crystal  system  method  remark  E(+1/-1) − E$_{V}$, with E$_{V}$ of amorphous InGaZnO$_{4}$ [eV]
Al_Ga with an additional F near the a-SiO$_{2}$/a-InGaZnO$_{4}$ interface, model 2  4.1 angstroms inside the InGaZnO$_{4}$ (amorphous) from interface 1  HISS  one site in one model; includes a wider rearrangement of the stack; the same calculation in HSE06 missed its lab check  1.70